First-principles data

Within r2SCAN, a Ga atom (bonded to 4 O; 3.98 Å from the defect) at interstitial H (charge -1; as H on metal; nearest metals In at 1.8 Å, Zn at 2.0 Å, Zn at 2.4 Å, Zn at 2.5 Å and In at 3.2 Å) in amorphous InGaZnO4 of low density (5.24 g/cm³) (remark: such values missed their lab check; a learned potential made the glass; usually not the lowest form at this charge) is found to have a quadrupole coupling C_Q of ⁷¹Ga of -21.5 MHz and a field-gradient asymmetry η of 0.59.
Within HSE06 on r2SCAN geometries, a Ga atom (bonded to 5 O at 1.85 to 2.34 Å) in amorphous In-Ga oxide (In:Ga = 1:1) (defect-free, quenched sample 2) (remark: such values missed their lab check; a learned potential made the glass) is found to have a quadrupole coupling C_Q of ⁷¹Ga of 13.9 MHz.
A Ga atom (bonded to 4 O at 1.86 to 1.88 Å) in amorphous Ga2O3 (sample 1, generated by quenching, no defect introduced) was studied in HSE06 on r2SCAN geometries (remark: such values missed their lab check; a learned potential made the glass), where its quadrupole coupling C_Q of ⁷¹Ga equals 19.5 MHz.
Within r2SCAN, a Ga atom (bonded to 4 O; 3.44 Å from the defect) at an O vacancy (charge 0; the missing O was bonded to 1 In, 1 Ga and 2 Zn; nearest metals Ga at 1.5 Å, Zn at 1.5 Å, Zn at 2.3 Å, In at 2.7 Å and Ga at 3.4 Å) in a-In–Ga–Zn–O with cation ratio In:Ga:Zn = 1:3:2 (remark: such values missed their lab check; a learned potential made the glass; the sign means little, as η is near 1) is found to have a quadrupole coupling C_Q of ⁷¹Ga of 16.1 MHz and a field-gradient asymmetry η of 0.96.